Simulation summary

## Pt2CuSi4 [R-3m]
r2SCAN meta-GGA results
magnetic moment: 0.00 Bohr magnetons per atom